Calculated properties

1. a free-standing (010) film of 6 cation layers cut from antipolar orthorhombic (Pbca) Hf0.5Zr0.5O2, indexed on a 10.0 × 5.2 × 5.1 Å cell, Hf and Zr in alternate planes, with 2 × (O replaced by 2 F) on each face per 51 Å² cell: r2SCAN+rVV10 (remark: not checked against measurements) avg. cation Bader charge, cation layer no. 1 from higher-vacuum-level surface 2.69 e, avg. cation Bader charge, cation layer no. 2 from higher-vacuum-level surface 2.67 e, avg. cation Bader charge, cation layer no. 3 from higher-vacuum-level surface 2.67 e, avg. cation Bader charge, cation layer no. 4 from higher-vacuum-level surface 2.67 e, avg. cation Bader charge, cation layer no. 5 from higher-vacuum-level surface 2.67 e, avg. cation Bader charge, cation layer no. 6 from higher-vacuum-level surface 2.69 e
2. alpha-cristobalite SiO2 (101) surface carrying 4.9 × 10¹⁴ single silanols/cm², band of the antisymmetric deformation of CH3 bonded to C (6 modes per cell) at the reacting site after the step O-H* + Hf(OEt)4 → O-Hf(OEt)3* + EtOH, 1.6 nm² supercell: DFT (PBEsol) (remark: not checked against measurements; the product may have lower forms) surface-normal component of the infrared intensity per cell 3.7 km/mol
3. single Sn adatom on clean Ge(100)-p(2×2) with buckled dimers, prior to any reaction with the substrate: HSE06+D3(BJ)//r2SCAN+rVV10 (remark: the same calculation in r2SCAN+rVV10 missed its lab check) energy released on adsorbing a free atom from vacuum (positive if exothermic) 3.21 eV
4. cubic C [Fd-3m, cubic], interstitial hydrogen adjacent to a substitutional magnesium atom (H(i)–Mg(C)), M_tot = 2 μ_B at q = +1, M_tot = 1 μ_B at q = 0: DD-r2SCAN mass-weighted displacement ΔQ between charge states +1 and 0 0.59 amu^½ Å, largest shift in atomic position between the relaxed +1 and 0 charge states 0.21 Å
5. the reaction TaF* → Ta* + F* on Al-terminated Al3Ta(110) precovered with 9.3 C per nm², 1.4 nm² cell: RPBE//rev-vdW-DF2 (remark: the layer has a lower arrangement that the search missed; the barrier may be too high, as the path starts above the reactants' lowest state; the saddle has no imaginary mode on a rigid slab; the surface itself rearranges; counts from the reactant's rearranged layer; the top may be too high, as its layer is in a higher form than the reactant's; the search may have missed a lower arrangement of the layer; may include a further rebuilding of the surface; the barrier may be too low, as DFT didn't follow the whole path) transition-state energy relative to that on the clean surface, both referenced to the gas phase -1.62 eV
6. clean Rh(111) surface, surface Rh atom (bonded to 9 Rh, and to Cl of the adsorbate; 0.1 Å above the adsorbate-free surface's top heavy atom; one of 4 alike) beside intact adsorbed MoCl5, 1.01 nm⁻² coverage: r2SCAN ΔSCF on r2SCAN+rVV10 geometries (remark: its lab check passed, but had no case like this; includes a rearrangement of the slab) Rh 3d5/2 binding energy (referenced to the Fermi level, calibrated to one measured line) 306.88 eV, XPS chemical shift of Rh 3d5/2 from the substrate component -0.34 eV, Rh 3d5/2 core-level shift excluding final-state screening, relative to the same line of the substrate -0.42 eV, Rh 3d5/2 core-level shift from the substrate line (final-state part only) 0.08 eV
7. otherwise clean GaP(110), reaction AsH2* → AsH* + H* (decomposition of an adsorbed fragment; the group's H moves to a surface P atom that is three or more bonds from its site, and its As atom bonds to a surface P atom that is three or more bonds from its site) at two bonded surface atoms (Ga-AsH2 and P-H), 1.25 nm² surface cell: r2SCAN+rVV10 zero-point correction to the reaction energy 0.00 eV
8. a free-standing (0001) film of 6 cation layers cut from wurtzite (P63mc) GaN, 2×2 cell, with 4 × (NH2⁻ added on the positive face and H⁺ added on the negative face) per 35 Å² cell: LDA on r2SCAN+rVV10 geometries (remark: not checked against measurements; unsure, as the film's gap is nearly or fully closed in r2SCAN+rVV10; sensitive to the arrangement of H) electron potential energy in vacuum outside the positive polar surface minus that outside the negative one 3.46 eV
9. gaseous InBr3(PMe3), name: tribromo(trimethylphosphine)indium: G0W0@ωB97X-D3(BJ)//ωB97X-D3(BJ) binding energy of occupied level 1, counted from the highest, with levels of like energy grouped 9.7 eV
10. hydroxylated monoclinic HfO2(001), with 7.6 bridging OH per nm², ordered monolayer of the silanetriol C10H7F17O3Si (O-H* + R-Si(OH)3 → O-Si(OH)2R* + H2O, R = 1H,1H,2H,2H-perfluorodecyl), 3.79 molecules per nm², 1 per cell: rev-vdW-DF2 (remark: this kind of calculation missed its lab check; the silanes aren't cross-linked) z_max(molecules) − z_max(uncoated surface), excluding H atoms 14.4 Å
11. 4H-SiC(0001), with one OH on each top Si atom, ordered monolayer of the aminosilane C10H17NSi (O-H* + R-SiMe2(NMe2) → O-SiMe2R* + HNMe2, R = phenyl): BEEF-vdW on rev-vdW-DF2 geometries (remark: not checked against measurements; on the hexagonally stacked one of this polytype's two terraces; a small difference, which magnifies errors; at one density or more, the reference surface relaxed to a lower form) differential reaction energy per molecule from 2.04 to 2.44 molecules/nm² (negative = favorable) 3.2 eV
12. alpha-As2Se3, lead atom occupying an arsenic lattice site (Pb(As)), Wyckoff position 4e, coordinated by 3 Se at 2.43 Å on average: HSE06 hybrid DFT nearest-neighbour Pb–Se distance, charge state +1 2.79 Å, Pb displacement from the ideal lattice site, charge state +1 0.69 Å, nearest-neighbour Pb–Se distance, charge state -1 2.75 Å, Pb displacement from the ideal lattice site, charge state -1 0.40 Å
13. freestanding 1L h-BN, recoil ejection of N from the surface, PKA: outermost N, 3 N-B bonds to the surface, recoil energy 21.58 eV at polar angle 50° from the outward normal, random unblocked azimuth, 4.06 nm² cell, 0 K, single MD trajectory: r2SCAN molecular dynamics height gained by the nitrogen atom after 5.01 fs 0.55 Å, height gained by the nitrogen atom after 9.82 fs 1.07 Å, height gained by the nitrogen atom after 14.78 fs 1.56 Å, height gained by the nitrogen atom after 20.58 fs 2.06 Å, height gained by the nitrogen atom after 27.78 fs 2.55 Å, height gained by the nitrogen atom after 37.45 fs 3.05 Å
14. β-ZrF4(100) with one ZrF4 adunit, reaction Zr(OH)4* → Zr(OH)4(g) at the added Zr atom (originally bonded to 6 F), surface unit cell of 1.54 nm²: rev-vdW-DF2//r2SCAN+rVV10 (remark: not checked against measurements) energy required for desorption of the etch product 2.51 eV
15. (110) face of silicon whose topmost atoms each carry a single hydrogen atom, Cl atom (bonded to Si of the surface; one of 2 alike) of reacted Cl2 (split into 2 × Cl (on Si)), 0.80 nm⁻² coverage: r2SCAN+rVV10 (remark: other products may be lower) length of the Cl-Si bond to the substrate 2.08 Å, perpendicular height above the outermost heavy atom of the adsorbate-free substrate 2.9 Å
16. β-Si3N4(0001) with 6.0 NH2 and 6.0 NH per nm², band of the twist of NH2 bonded to Hf and Si (mixed with the wag of NH2 bonded to Hf and Si; 2 modes per cell) at the reacting site before the step N-HfCl3* + N2H4 → N-HfCl2(NHNH2)* + HCl (earlier: HfCl4 binds at N-H and loses Cl as HCl), 1.5 nm² cell: rev-vdW-DF2 (remark: not checked against measurements) surface-normal component of the infrared intensity per cell 13 km/mol
17. Ru(0001), with a quarter layer of O in hcp hollows (2×2), O atom (bonded to C and Si, and to Ru of the surface; one of 2 alike) of intact adsorbed Si(nPr)(OMe)3, coverage 0.57 per nm²: r2SCAN ΔSCF on r2SCAN+rVV10 geometries (remark: its lab check passed, but had no case like this) O 1s binding energy (referenced to the Fermi level, calibrated to one measured line) 532.55 eV
18. p(2×1)-O/Mo(110) with O at 0.5 ML in 3-fold hollow sites, one impact of a neutral 50 eV Ar atom, normal incidence, aimed at a point 0.1 Å from the middle of the widest gap between the top atoms, trajectory passing 1.57 Å from a Mo atom 0.1 Å below the top and 1.60 Å from a Mo atom 0.1 Å below the top, slab at 0 K, depth measured down from the host's highest atom, negative above it: r2SCAN molecular dynamics (remark: one trajectory, not a mean) shortest projectile–atom distance in the 132 fs snapshot 3.70 Å
19. baddeleyite (ZrO2), interstitial carbon (C(i)), N↑ − N↓ equivalent to 0 μB at q = +4 and 1 μB at q = +3, higher-lying local minimum at q = +3: DD-r2SCAN (remark: one charge is never the lowest (negative U); the host also self-traps holes; such values missed their lab check) emission FWHM at 0 K for hole capture in charge state +3 0.80 eV
20. hexagonal VN [P-6m2, hexagonal], vacancy-assisted beryllium migration, on the V sublattice, in a pair with one V vacancy: optB86b-vdW on r2SCAN geometries (remark: not checked against measurements; a structure wasn't relaxed in its final electronic state; activation energies built on it missed their lab check) migration barrier within the (001) plane 2.67 eV, upper limit on the migration energy for diffusion in all three dimensions 3.17 eV, peak energy of the highest impurity–vacancy exchange step, measured from the most strongly bound impurity–vacancy pair 2.37 eV
21. Ga-Zn-O in the amorphous phase (Ga:Zn at. ratio 1:1), O atom (neighbours Ga at 1.85 Å (which has 4 O), Ga at 1.85 Å (4 O), Zn at 2.21 Å (4 O), Zn at 2.36 Å (5 O)), no defects, quench #4, broadening = 1 eV, energy calibrated to expt. ZnO peak: r2SCAN with a full core hole (remark: such values missed their lab check; a learned potential made the glass) oxygen K-edge XAS onset (0.25 Mb cross-section threshold) 532.45 eV, E_centroid (O K-edge XAS, 528–548 eV) 538.66 eV, O K-edge NEXAFS peak position (1st of 6) 533.9 eV, O K-edge XAS peak position (peak 2 of 6) 535.3 eV, O K-edge XANES peak position (peak 3 of 6) 536.9 eV, oxygen K-edge absorption peak energy (4th of 6 peaks) 538.4 eV
22. substitutional defect Si_Se in an unsupported 1T-SnSe2 sheet one monolayer thick: rev-vdW-DF2 (remark: a carrier spreads over the cell; the same atoms are lower as another defect; such values missed their lab check) (+2/+1) charge transition level above the VBM -0.14 eV, (+2/+1) charge transition level below the CBM 0.85 eV, charge-state transition energy E(+2/+1) on the absolute vacuum scale -6.31 eV
23. Mo(CO)6* → Mo(CO)5* + CO* on silicon-terminated tetragonal MoSi2(112) with 4.8 preadsorbed CH3/nm², 1.65 nm² surface supercell: harmonic transition-state theory on RPBE//rev-vdW-DF2 (remark: the surface itself rearranges; the layer rearranges into a higher form than its reference, and a lower one may exist; may be too fast, as any rise to the separated fragments isn't counted) decadic logarithm of the reactive sticking coefficient at 300 °C in the absence of blocking by the layer -49.9
24. bulk LiF [Fm-3m], etch reaction LiF(s) + Hdmae(g) → Li(dmae)(g) + HF(g) (dmae = 2-dimethylaminoethoxide): RPBE//r2SCAN+rVV10 (remark: only r2SCAN+rVV10 has a lab check's verdict) ΔE_overall per atom removed 2.73 eV
25. elementary step IrCl(CO)3* → IrCl(CO)2* + CO* over Ir(111) in the presence of 3.9 preadsorbed C2H5 species per nm², 1.03 nm² surface supercell: optB88-vdW//rev-vdW-DF2 (remark: the same calculation in rev-vdW-DF2 missed its lab check on clean surfaces' barriers; the layer rearranges into a higher form than its reference, and a lower one may exist; an adsorbed state may be short-lived; it may split as it lands) barrier height from the adsorbed reactant to the transition state 0.34 eV
26. sphalerite-type CdTe, chromium atom occupying a cadmium lattice site (Cr(Cd)), M_tot = 4 μ_B at q = 0, M_tot = 5 μ_B at q = -1: r2SCAN meta-GGA (remark: this method missed its lab check) (0/-1) charge transition level above the VBM 1.07 eV, (0/-1) charge transition level below the CBM 0.10 eV; vs experiment: CdTe (F-43m): defect level above the valence band 1.3 eV (for Cr, single acceptor (0/-))
27. cubic Al8SbAs7 [F-43m, cubic], interstitial titanium (Ti(i)), alloy with ordered site occupancies: r2SCAN with HSE06 band edges (remark: a lower state may be missing; such peaks were too low in GaN) emission maximum assuming radiative electron capture by a center of charge +2 0.98 eV
28. reactant adduct in the vapor-phase protolysis step Hf(CH3O)2Cl2 + CH3OH → Hf(CH3O)3Cl + HCl, multiplicity = 1: ωB97X-D3(BJ) entropy minus the summed entropies of the isolated reactants, all at 1 bar and 298 K -154.7 J/(mol K), Hirshfeld fragment charge (first reactant) -0.22 e
29. hydroxylated α-Al2O3(0001), with 15.3 bridging OH per nm², reaction OH* + N2H4 → NHNH2* + H2O (surface group's replacement), 1.37 nm² surface cell: RPBE//r2SCAN+rVV10 (remark: not checked against measurements; a higher saddle may lie on the way; the path ends above the lowest product, and the step's own rise may be far lower; the product isn't quite the equation's) overall energy barrier including desorption (largest rise from any state to a subsequent one) 2.46 eV
30. beta-Ga2O3 [C2/m, monoclinic], tin atom occupying a gallium lattice site adjacent to an iron atom occupying a gallium lattice site (Sn(Ga)–Fe(Ga)), charge +1, spin 5/2, on the Ga site with 6 O at a mean 2.00 Å and the Ga site with 6 O at a mean 2.00 Å, about C1 symmetry, nucleus: O with 2 Ga at 1.84 to 1.94 Å and 1 Fe at 1.96 Å, 1.96 Å from the atom with the most spin: DD-PBE0 on HSE06 geometries a_iso(¹⁷O) -13.1 MHz, anisotropic part b of the ¹⁷O hyperfine interaction (A∥ = a_iso + 2b) -2.54 MHz, ¹⁷O NQCC 4.50 MHz, spin density integrated over the atom's Voronoi cell 0.135 electrons
31. polar orthorhombic (Pca21) ZrO2 with Nd on 6.25% of the cation sites and compensating vacancies on 1.56% of the O sites, (111) film at -2% biaxial strain, one quasi-random Zr30Nd2O63 cell: DFT (PBEsol) (remark: not checked against measurements) ε∞ (mean) 5.44
32. AlH3(N(CH3)3) adsorbed on Al-terminated Ni2Al3(10-11): RPBE//rev-vdW-DF2 (remark: the same calculation in rev-vdW-DF2 missed its lab check) E_ads (negative if bound) -1.30 eV, formation energy referenced to solid Al and gas-phase CH4, NH3 and H2 2.07 eV